Computed values

crystal & space group & case & method & calculated band gap [eV] \\
\hline
WMn2Si & Fm-3m & (110)-oriented surface, 6.1 Å film & HISS & 0.00 \\
Ba2Rh & P-3m1 & (10-10)-oriented surface, 15.4 Å film & DFT-LDA & 0.00 \\